DFT results

When the CeTiGe(001) surface (I4/mmm) (slab thickness = 7.9 Å) is calculated with GAM (remark: doubtful), the work function is 2.58 eV.

We ran DD-r2SCANH on HfTi2SiO8 (P2) and found that its calculated maximum bandgap in the neighbourhood of the Fermi energy is 4.657 eV and its calculated ε(lowest unoccupied) − ε(highest occupied) is 4.657 eV.

We ran PET-OMat-S (machine-learned potential) on the neutral Pt vacancy in PtNiAl2 (I-4m2) (36-atom cell, μ_i = μ_i(pure element)) and found that its formation enthalpy is 2.40 eV.

When GaAl3As2Sb2 (P3m1) is calculated with PBEsol, the bulk modulus is 59 GPa.

When a neutral In-on-As antisite in InAlAsSb (P3m1) (36-atom cell) is calculated with PBEsol, the calculated ε(lowest unoccupied) − ε(highest occupied) is 0.000 eV.

When the Pt2Ni3(110) surface (I4/mmm) (slab thickness = 7.6 Å) is calculated with HSE06 (remark: doubtful: the cells may be in different spin or electronic states, so their differences needn't come from the stated change), the average DOS within approximately ±0.2 eV of the Fermi level is 0.308 states/eV per atom, the spin polarization around the Fermi energy is -8.53 % and the highest spin moment of any atom is 1.339 μ_B.

We ran HISS+SOC on a sheet of InSb3S6 (P21/m) (1 layer) and found that its calculated energy gap is 1.95 eV.

We ran PBEsol on the CrAu8Ag2(001) surface (P-1) (slab thickness = 7.6 Å) (remark: not the ground state) and found that its average DOS within approximately ±0.2 eV of the Fermi level is 0.373 states/eV per atom, its spin polarization around the Fermi energy is 11.48 % and its highest spin moment of any atom is 3.665 μ_B.

We ran HSE06 on the GaAl2P3(10-10) surface (P31m) (slab thickness = 5.8 Å) and found that its nearest-neighbor distance averaged over all atoms is 2.329 Å, its film thickness (nucleus to nucleus) is 4.190 Å and its minimum distance between any two atoms is 2.300 Å.

We ran PET-OMat-S (machine-learned potential) on Zr substituting for Ta (site 2 of 3) in TiTa3Mo4 (P4/mmm) (1 in 12) and found that its ΔE_sub is 0.61 eV.

When a neutral Zn vacancy in BaAg10Zn2 (P-1) (26-atom cell, from the pure elements) is calculated with HSE06 (remark: doubtful: it includes the strain energy of another functional's geometry), the formation enthalpy is 0.94 eV.

We ran r2SCAN+SOC on a neutral Zr-on-Si antisite (next to 6 Sc and 3 Zr) in ScZrSi (P-62m) (27-atom cell) and found that its average DOS within approximately ±0.4 eV of the Fermi level is 0.881 states/eV per atom.

When the Co5Ga6(001) surface (Immm) (slab thickness = 6.0 Å) is calculated with LDA, the average DOS within approximately ±0.2 eV of the Fermi level is 0.700 states/eV per atom.

When W6PtAl (Pm-3) is calculated with PBEsol, the enthalpy of formation is -0.07 eV atom⁻¹.

When a two-dimensional structure of P2S3 (Pmn2_1) (layer count 1) is calculated with HSE12s, the ionization potential is 6.83 eV.

We ran r2SCAN+rVV10 on a neutral Br antisite on the Pb site (site 2 of 2) in KNaPb2Br6 (R3) (30-atom cell, μ_i = μ_i(pure element)) (remark: doubtful: it includes the strain energy of another functional's geometry) and found that its formation enthalpy is 3.96 eV.